Calculated properties

Mg4In3Ga in P4/mmm, (110) surface, 9.1 Å film by HSE06 → work function φ 3.96 eV
orthorhombic FeCoSi in Pnma, (010) surface, film thickness 7.4 Å by vdW-DF2 (remark: doubtful: it includes the strain energy of another functional's geometry) → E_surf 1.28 J/m2
tetragonal CaB2H8 in P42/m, neutral H interstitial (H_i), 44-atom simulation cell, with respect to the elemental phases by PBEsol → E_f 2.50 eV
NaYTl2Cl6 in R-3, (10-10) surface, 8.7 Å film by HISS → calculated band-gap energy 5.06 eV
rhombohedral ScHfP2 in R-3m, (10-10) surface, film thickness 5.3 Å by r2SCAN+SOC → work function φ 4.23 eV
orthorhombic Fe4GaAl3 in Pmmm, Ru dopant on a Fe site (RuFe) (next to 8 Al), 1 in every 16 substituted by PBEsol → substitutional energy -0.49 eV
tetragonal Mg2CuInS4 in I-42m, (100) surface, film thickness 14.0 Å by r2SCAN+D4 → valence band maximum below the vacuum level 5.14 eV
monoclinic SrLaCuSe3 in P21/m, (010) surface, film thickness 10.3 Å by HISS+SOC → calculated band-gap energy 2.29 eV
rhombohedral Ti4CrC2N3 in R3m, S dopant on a N site (SN) (site 1 of 3), 1 in every 12 substituted by PBEsol → substitutional energy 2.01 eV
orthorhombic Ti2NbVO8 in Immm, Zr dopant on a Ti site (Zr_Ti), 1 in every 8 substituted by r2SCAN0 (remark: doubtful) → calculated widest DOS gap near the Fermi level E_F 3.442 eV
triclinic Sr2CaPt6PdB2 in P-1, neutral Pt-on-B antisite defect (PtB), calculated in a cell of 36 atoms by v2-sregTM → near-Fermi-level density of states (DOS, window half-width ≈ 0.4 eV) 0.373 states/eV per atom
monoclinic Co2AuAgSn4 in C2/m by r²SCAN → mean Co–neighbor distance (8 nearest neighbors) 2.615 Å
Co3AgCu3 in P63mc, Mn substituting for Cu (site 1 of 3), 5.56% Mn by PBEsol → lattice constant a 2.555 Å, length of lattice vector c 29.33 Å, mean dopant-site bond length (CN = 12) 2.545 Å, relative change in mean atomic volume 0.336 %
fergusonite-type europium orthoniobate by MS-PBEl → near-Fermi-level density of states (DOS, window half-width ≈ 0.4 eV) 0.487 states/eV per atom, spin polarisation near the Fermi level 99.66 %, largest atomic spin magnetic moment 5.962 Bohr magnetons
Na3Li3ZnNi2O6 in P31m by PBEsol → near-Fermi-level density of states (DOS, window half-width ≈ 0.4 eV) 0.310 states/eV per atom, spin polarisation near the Fermi level -93.89 %, largest atomic spin magnetic moment 1.452 Bohr magnetons, enthalpy of mixing ΔH_mix from the P3m1 end members NaLiZnO2 and NaLiNiO2 20.19 meV atom⁻¹
Sr4IrAu in P4/mmm, (101) surface, 16.9 Å film by optPBE-vdW → work function φ 2.85 eV
trigonal In3GaSe2S2 in P3m1, Zn dopant on an In site (ZnIn) (site 4 of 6), 1 in every 18 substituted by rVV10 (remark: doubtful: the moment doesn't fit the electron count, so bands are partly filled on this k-mesh) → total spin moment m_s of the cell 0.556 Bohr magnetons, largest atomic spin magnetic moment 0.045 Bohr magnetons
tetragonal SrCaO2 in P4/mmm, (110) surface, film thickness 7.4 Å by LDA → EA 0.36 eV
MgScPt, (001) film, about 8 Å thick (on the ordered crystal's own axes), with Hf for the outermost Sc by HSE06 → work function φ 3.87 eV
orthorhombic Ni6GaAl5 in Cmmm, (010) surface, film thickness 6.1 Å by r²SCAN → work function φ 4.78 eV
monoclinic Zn4Ga6AlIn5 in C2/m by HSE06 (remark: doubtful: it includes the strain energy of another functional's geometry) → ΔE_f 0.11 eV/atom
monoclinic WRu2 in C2/c, Nb dopant on a W site (NbW), 1 in every 16 substituted by HISS → near-Fermi-level density of states (DOS, window half-width ≈ 0.4 eV) 0.485 states/eV per atom
orthorhombic Ga6PSb5 in Pmm2, neutral Sb interstitial (Sb_i), calculated in a cell of 24 atoms by r²SCAN → maximum host-atom displacement 1.556 Å
monoclinic PdAu3Al in C2/m, (001) surface, film thickness 18.4 Å by r²SCAN → mean nearest-neighbour (NN) spacing 2.613 Å, extent of the slab's atomic coordinates along the surface normal 17.46 Å, shortest nearest-neighbor distance 2.511 Å
WMoSTe3 in P3m1, neutral W vacancy (next to 3 S and 3 Te), 48-atom cell by PBE0 → calculated widest DOS gap near the Fermi level E_F 0.929 eV, calculated energy separation between the highest filled and lowest empty states 0.929 eV
tetragonal Cs2MgCl4 in I4/mmm by PBEsol → C44 5.01 GPa, polycrystalline Poisson's ratio ν (Hill average) 0.303, polycrystalline longitudinal sound velocity 3.159 km/s, S-wave velocity of the polycrystalline material 1.679 km/s, θ_D from elastic constants 178.8 K
spinel magnesium orthogermanate by HISS → calculated widest DOS gap near the Fermi level E_F 6.608 eV, calculated energy separation between the highest filled and lowest empty states 6.608 eV [experimental value: Mg2GeO4 (spinel, Fd-3m): optical gap 5.1 eV (film, spectroscopic ellipsometry)]
monoclinic Sb4S2SeTe3 in Cm by r2SCAN+D3(BJ) → calculated minimum direct band gap 0.811 eV
Cs2NH5 in Cm, (010) surface, 6.6 Å film by BLYP+D3(BJ) → valence band maximum below the vacuum level 2.88 eV
orthorhombic Ba2In2O5 (barium indate) in Ima2, Ga dopant on an In site (GaIn) (6-fold site), 1 in every 8 substituted by PBEsol → substitutional energy -0.39 eV
Zr3TiSe8 in R-3m by rVV10 → average volume per atom 25.9 A^3/atom
hexagonal ZrCuGa in P-6m2, (11-20) surface, film thickness 10.4 Å by MACE-MPA-0 (machine-learned potential) → E_surf 1.60 J/m2